Computed values

(110) ordered InSe0.5S0.5 surface [Pmn21], 7.6 Å slab / DFT (PBEsol) / electron affinity: 4.64 eV
SnO2 [Fd-3m], (001) surface, 4.5 Å film / LAK / electron affinity: 4.80 eV [expt.: SnO2 (rutile, P42/mnm): electron affinity 4.5 eV (approximate, from conduction band minimum versus vacuum)]
(100) ordered InAs0.8Sb0.2 surface [Imm2], 4.4 Å slab / DFT (PBEsol) / electron affinity: 3.65 eV
(110) chalcopyrite silver indium selenide surface [I-42d], 10.7 Å slab / DFT (r2SCAN) / electron affinity: 4.57 eV